- parallel bilayer of boron phosphide on MoS2 midway between AbA Bc and AbA Ca stacking, stacking notation starts at the bottom, capitals mark anions, common in-plane lattice imposed on the layers: r2SCAN+rVV10 (remark: not checked against measurements) energy relative to AbA Bc stacking 23.97 meV per unit cell, interlayer spacing between the facing atomic planes 3.528 Å, electrostatic potential step (vacuum above minus below) 176.6 mV
- SiH3CH2CHCH2 adsorbed on Ni/Si-terminated NiSi(111): rev-vdW-DF2 (remark: this method missed its lab check; some starts fell apart, so it may be short-lived) adsorption energy (negative if bound) -1.73 eV, formation energy (against CH4(g), SiH4(g) and H2(g)) 1.31 eV
- amorphous SiO2 surface with an OH density of 4.1 nm⁻², reaction O-H* + MoCl5 → O-MoCl4* + HCl at a full inhibitor layer of acetic acid (bound by AcOH + OH* → C2H3O2* + H2O; 3.4 per nm²), less one molecule per cell,, 1.45 nm² periodic slab, gas held at 10 Pa: transition-state theory on r2SCAN+rVV10 (remark: not checked against measurements; one patch of a glass that a learned potential made; the slab has a lower form; with estimated vibrations) Arrhenius activation energy of the reaction from the adsorbed state (400 °C) 1.33 eV, log10 of the prefactor of the reaction from the adsorbed state in s⁻¹ (400 °C) 13.2, log10 of the rate constant of the reaction from the adsorbed state in s⁻¹ (400 °C) 3.2, log10 of the reverse rate constant in s⁻¹ (400 °C) 6.8, log10 of the reaction probability per collision (400 °C) -6.0
- free-standing (111) slab of polar orthorhombic (Pca21) ZrO2 with 5 cation layers, c-axis polarization, 5 H2O added to each side of the slab, in-plane cell area 46 Å²: r2SCAN+rVV10 (remark: not checked against measurements; includes the effect of the field from its faces' net charge) excess stress per face along the cell's 7.17 Å edge (positive if tensile) -1.71 N/m, excess stress per face perpendicular to the cell's 7.17 Å edge (positive if tensile) -0.49 N/m, magnitude of the shear excess stress per face along the cell's 7.17 Å edge 0.28 N/m
- non-crystalline Si3N4 with 4.3 surface NH2 and 4.3 surface NH per square nanometer, hexanethiol adsorbed, surface cell area 1.16 nm²: transition-state theory on ωB97M-V//r2SCAN+rVV10 (remark: not checked against measurements; one patch of a glass that a learned potential made; the slab has a lower form) Arrhenius activation energy of molecular desorption (250 °C) 0.81 eV, log10 of the rate constant of molecular desorption in s⁻¹ (150 °C) 8.2, log10 of the rate constant of molecular desorption in s⁻¹ (250 °C) 10.1, log10 of the rate constant of molecular desorption in s⁻¹ (350 °C) 11.3, log10 of the rate constant of molecular desorption in s⁻¹ (450 °C) 12.2
- clean Si0.75Ge0.25(001)-(2×1) strained to Si (−1.0%), reaction Al (adatom) + Si (top layer) → Al (top layer) + Si (adatom) (an adatom's exchange into the top layer), 2.36 nm² supercell: r2SCAN+rVV10 (remark: one random arrangement of the alloy) zero-point correction to the activation barrier -0.02 eV, zero-point correction to the reaction energy 0.00 eV
- gas-phase encounter complex of CH3CH2SH and Si(O)(OSiH3)3 leading to CH2CH2SH and Si(OH)(OSiH3)3, doublet; second reactant: a molecular model of a non-bridging oxygen, which is an Si-O radical; surface modeled: silica: ωB97M-V//ωB97X-D3(BJ) (remark: not checked against measurements) enthalpy at 298 K relative to the separated reactants -67.4 kJ/mol
- monoclinic HfO2, space group P21/c, doped with yttrium (6.25% of cation sites) and containing 1.56% compensating oxygen vacancies, epitaxially strained to the (001) plane of the polar phase at +3% biaxial strain, in its own lowest-energy orientation, single Hf30Y2O63 SQS: DFT-LDA (remark: not checked against measurements) shortest edge of the pseudocubic cell 5.051 Å, middle edge of the pseudocubic cell 5.142 Å, longest edge of the pseudocubic cell 5.350 Å
- monoclinic gallia, manganese on the gallium site (MnGa), charge 0, spin 2, on the Ga site with 6 O at a mean 2.00 Å, about C1 symmetry, nucleus: Mn with 6 O at 1.92 to 2.21 Å, part of the defect and with the most spin: PBEsol on HSE06 geometries (remark: transition-metal guests' couplings missed their lab check; the orbital term is left out, and may be large) isotropic ⁵⁵Mn hyperfine coupling a -112 MHz, axial ⁵⁵Mn hyperfine coupling b (A∥ = a + 2b) 30.3 MHz
- bare Ru(0001) surface, reaction Ru(tmm)(CO)3 → Ru(tmm)(CO)2* + CO* (Ru(tmm)(CO)3 = tricarbonyl(trimethylenemethane)ruthenium) at a full inhibitor layer of 1,2,4-triazole (bound by triazole → C2H3N3*; 3.8 per nm²), 1.57 nm² periodic slab, gas held at 10 Pa: transition-state theory on rev-vdW-DF2//r2SCAN+rVV10 (remark: not checked against measurements; an unconfirmed saddle; the inhibitors move aside, over an unknown barrier; with estimated vibrations) Arrhenius activation energy of the reaction from the adsorbed state (250 °C) 0.94 eV, log10 of the rate constant of the reaction from the adsorbed state in s⁻¹ (250 °C) 3.4, log10 of the reverse rate constant in s⁻¹ (250 °C) -0.2, log10 of the forward rate per site in s⁻¹, ignoring the reverse reaction (250 °C) -5.6
- 5-layer stack of WSe2 in AbA CaC BcB CaC AbA stacking, stacking listed bottom to top, anions in uppercase: rev-vdW-DF2 (remark: not checked against measurements) mean electrostatic potential at layer 2's atoms minus layer 1's (from the bottom) 62.1 mV, mean electrostatic potential at layer 3's atoms minus layer 2's (from the bottom) 52.1 mV, mean electrostatic potential at layer 4's atoms minus layer 3's (from the bottom) -52.1 mV, mean electrostatic potential at layer 5's atoms minus layer 4's (from the bottom) -62.1 mV
- CrB-type niobium monoboride [No. 63], Fuchs–Sondheimer p = 0, no grain-boundary scattering, averaged over orientations: r2SCAN + a Boltzmann size-effect model (remark: not checked against measurements; its bulk resistivity comes from a calculation that missed its lab check) thin-film resistivity at 295 K (5 nm thick) 23.5 μΩ cm, thin-film resistivity at 295 K (10 nm thick) 17.0 μΩ cm, thin-film resistivity at 295 K (20 nm thick) 13.4 μΩ cm, thin-film resistivity at 295 K (50 nm thick) 11.1 μΩ cm
- amorphous carbon hydrogenated to 36 at.% H (model composition C96H54), reaction C=C + H2O → C(OH)-CH of one molecule with one C=C bond, at one 1.37 Å bond picked for a low product, with the attacked C bonded to 1 H and 2 C, and the double bond's other C to 3 C at angles of 108° and 127° to the bond, in the product: r2SCAN+rVV10 (remark: the glass is a bond-switching model) distance from the attacked C to the double bond's other C 1.64 Å, distance from the attacked C to the molecule's O 1.41 Å, distance from the molecule's O to the transferred H 2.51 Å, distance from the double bond's other C to the transferred H 1.07 Å
- amorphous InGaO_x (In/Ga = 3/1), O atom (bonded to 2 In and 1 Ga; 2.89 Å from the defect) (the higher in shift of 2 such) at an O vacancy holding one H (charge -1; as H on metal; the missing O was bonded to 1 In and 2 Ga; nearest metals Ga at 1.8 Å, In at 2.0 Å, Ga at 2.7 Å, Ga at 3.0 Å and Ga at 3.5 Å): r2SCAN meta-GGA (remark: not checked against measurements; a learned potential made the glass; it may ionize in a larger cell; metals trap two of the electrons, and in HSE06 such forms are almost never as stable as charge +1; without the cell's charged background, about 0.2 eV higher per unit of positive charge; with the core hole its sign may differ) initial-state O 1s binding-energy shift (relative to its element's mean in the defect-free film) -0.42 eV, initial-state O 1s binding-energy shift (relative to the same atom without the defect) -0.15 eV
- InGaZnO4 [P2/m], vacancy of Ga next to a vacancy of O, with its cations ordered, on the O site with 2 Ga + 2 Zn neighbours at a mean 2.03 Å, net spin 1 μB at charge +2 and 2 μB at charge +1, in a metastable form at charge +1: HSE06 hybrid DFT (remark: one charge is never the lowest (negative U); one charge would lose its carrier to a band; such barriers missed their lab check, and real ones can be far lower) classical capture barrier from the configuration-coordinate curves (hole capture at charge +1) 0.52 eV
- Σ25 (430)[001] symmetric tilt grain boundary in CsCl-type IrAl: RPBE (remark: not checked against measurements; a lower structure may exist; may depend on the cell's size) work of separation 2.47 J/m²